When the (101) surface of Mg5Cu4Zn (space group P4/mmm) (9.2 Å film) is calculated with DFT-HSE06 (remark: doubtful: it includes the strain energy of another functional's geometry), the surface energy γ is 1.12 J/m2.